Task: estimate the r2SCAN shifted to the HSE06 gap result for AgZn2F6 (space group C2/m).
Answer: long-wavelength refractive index 1.75, optical permittivity ε_opt 3.07, optical constant n at 589 nm 1.95, birefringence Δn at long wavelengths 0.163, birefringence (λ = 589 nm) 0.167 and photon energy at which the direct absorption coefficient reaches 1 μm⁻¹ 2.32 eV